Simulation summary

1. fluorine-passivated Si(100)-2×1 surface with a single F on every dimer atom, C atom (bonded to 3 H and N; one of 10 alike) of intact adsorbed Ta(NMe2)5, surface coverage 0.85 nm⁻²: r²SCAN+rVV10 (remark: at best metastable, as a reacted form is lower) shortest C-H bond distance 1.09 angstrom, longest C–H bond length 1.10 angstrom, C–N bond length 1.44 angstrom, vertical offset Δz from the highest non-H atom of the pre-adsorption surface 1.2 angstrom
2. Al(CH₃O)(CH₃)* → Al(CH₃O)* + CH₃* on aluminum-terminated D0₂₃-phase ZrAl₃(110): harmonic transition-state theory on optB88-vdW//rev-vdW-DF2 (remark: the same calculation in rev-vdW-DF2 missed its lab check on barriers) log10 k_f(200 °C) in s⁻¹ 3.0, log10 k_f(300 °C) in s⁻¹ 4.7, log10 k_f(400 °C) in s⁻¹ 5.9, log10 of the backward rate constant in site⁻¹ s⁻¹ at 300 °C and unit coverages 11.5
3. gas-phase reaction e + AsH₂(NiPr₂) → AsH(NiPr₂) + H⁺ + 2e: PBE0-D3(BJ)//ωB97X-D3(BJ) (remark: not checked against measurements) reaction threshold energy from thermochemistry at 0 K 16.28 eV
4. added fluorine atom in amorphous W₃₆Si₁₄N₅₀, in one cell, at the most stable site, with nearby atoms Si 1.64, W 2.22, N 2.58 Å away, without zero-point energy: RPBE on rescaled r²SCAN geometries (remark: not checked against measurements; the glass itself settled at a site, which makes this unsure; a most stable site has a host atom moved to another place, and a lower one may have been missed; a learned potential made the glass) dissolution energy per atom from gaseous F₂ at the most stable site -3.65 eV